elemental fluorine (F) (R-3m) (at 2 GPa) was studied in DFT-LDA (remark: doubtful: the pseudopotential, basis or grid may have caused an error), where its mean atomic volume equals 10.4 Å3/atom.

Within PET-OMat-S (machine-learned potential), HfZrTiTe3S3 (P1) (remark: doubtful: it includes the strain energy of another functional's geometry) is found to have an energy of mixing ΔE_mix (reference states: HfZrTiS6 and HfZrTiTe6, both in space group P312) of -0.258 meV atom⁻¹.

SrLiAs (strontium lithium arsenide) (P-6m2) was studied in HISS+SOC, where its C13 equals 8.29 GPa, its C33 equals 97.23 GPa, its C44 equals 19.33 GPa, its VRH Poisson's ratio equals 0.209, its aggregate compressional wave velocity V_P equals 4.585 km s⁻¹ and its aggregate shear-wave velocity V_S equals 2.782 km s⁻¹.

Within HSE06 hybrid DFT, Ba2CoIr3As4 (barium cobalt iridium arsenide) (C222) is found to have an E_f of -0.75 eV per atom.

NaLi2MoF6 (sodium lithium molybdenum fluoride) (R-3) was studied in HSE06 hybrid DFT, where its lowest Γ-point phonon frequency excluding acoustic modes (imaginary reported as negative) equals 105.9 1/cm.

the V-Cr-Pt compound VCrPt4 (Pmmm) (+3% uniaxial strain along [010]) was studied in SevenNet-l3i5 (machine-learned potential), where its mean atomic volume equals 14.6 Å3/atom.

Mg3Cd5S8 (magnesium cadmium sulfide) (R3m) was studied in vdW-DF-cx, where its E_f equals -1.03 eV per atom.

HfNb2Si2C5 (P3m1) was studied in DFT (PBEsol), where its incompressibility equals 194 GPa.

Within MS1, MoCuZn (P4mm) is found to have an E_f of 0.11 eV per atom.

Within r²SCAN+rVV10, germanous oxide (GeO) (I4/m) (remark: without LO-TO splitting) is found to have an ω_max(Γ) of 624 1/cm.

Within r2SCAN meta-GGA, the Hf-In-Al compound Hf2InAl (I-4m2) is found to have a mean atomic volume of 20.4 Å3/atom.

stannous selenide (SnSe) (Fmm2) was studied in DFT-LDA (remark: doubtful), where its mean carrier speed at the Fermi energy equals 5.304 10⁵ m/s.

Ti2PdN (R3m) was studied in PET-OMAD-S (machine-learned potential), where its lowest Γ-point phonon frequency excluding acoustic modes (imaginary reported as negative) equals 102.5 1/cm.

Within OFR2, BaAu3Si (R3m) is found to have an electronic DOS in a window of about ±0.2 eV centered on the Fermi energy of 0.307 states/eV per atom and a total energy with respect to the I4mm structure of -12.51 meV atom⁻¹.

Within DFT (PBEsol), BaSrGa4O8 (barium strontium gallium oxide) (F-43m) is found to have an E_f of -2.03 eV per atom.

Within SevenNet-0+D3(BJ) (machine-learned potential), K2TiF4Cl2 (C2/m) is found to have an incompressibility of 22 GPa.